Simulation summary

molybdenum monocarbide (MoC) (#187), V impurity, rich limits set by the pure elements or spontaneous vacancies, ignoring other compounds by PBEsol on r2SCAN geometries (remark: the same calculation in r2SCAN missed its lab check) => activation energy for Mo-vacancy-mediated diffusion at equilibrium under Mo-rich conditions, referenced to the most stable site 9.21 eV, equilibrium activation energy Q for diffusion via Mo vacancies in the C-rich limit, measured from its lowest-energy site 8.76 eV
trimolybdenum silicide (Mo3Si) (#223), Zn impurity, rich limits set by the pure elements or spontaneous vacancies, ignoring other compounds by PBEsol on r2SCAN geometries (remark: the same calculation in r2SCAN missed its lab check; this route is in doubt) => activation energy for Mo-vacancy-mediated diffusion at equilibrium under Mo-rich conditions, referenced to the most stable site 6.30 eV, equilibrium activation energy Q for diffusion via Mo vacancies in the Si-rich limit, measured from its lowest-energy site 3.84 eV
molybdenum monophosphide (MoP) (#187), Zr impurity, rich limits set by the pure elements or spontaneous vacancies, ignoring other compounds by RPBE on r2SCAN geometries (remark: the same calculation in r2SCAN missed its lab check; this route is in doubt) => activation energy for Mo-vacancy-mediated diffusion at equilibrium under Mo-rich conditions, referenced to the most stable site 5.88 eV, equilibrium activation energy Q for diffusion via Mo vacancies in the P-rich limit, measured from its lowest-energy site 4.63 eV
Mo3Al (#223), Zn impurity, rich limits set by the pure elements or spontaneous vacancies, ignoring other compounds by PBEsol on r2SCAN geometries (remark: the same calculation in r2SCAN missed its lab check; this route is in doubt) => activation energy for Mo-vacancy-mediated diffusion at equilibrium under Mo-rich conditions, referenced to the most stable site 7.59 eV, equilibrium activation energy Q for diffusion via Mo vacancies in the Al-rich limit, measured from its lowest-energy site 6.00 eV